Computed values

AlScSi₂ [#119]; DFT-r2SCAN (remark: metallic, and in good metals electrons carry most of the heat); bulk/shear modulus ratio: 1.80; longitudinal sound velocity: 7.20 km s⁻¹; shear sound velocity: 4.07 km s⁻¹; mean sound velocity v_m: 4.52 km s⁻¹; Debye temperature θ_D: 538 K; κ_ph,min: 1.4 W/m·K
CaLa₂Zn₂ [#127]; DFT-r2SCAN (remark: metallic, and in good metals electrons carry most of the heat); bulk/shear modulus ratio: 2.42; longitudinal sound velocity: 3.38 km s⁻¹; shear sound velocity: 1.75 km s⁻¹; mean sound velocity v_m: 1.96 km s⁻¹; Debye temperature θ_D: 189 K; κ_ph,min: 0.40 W/m·K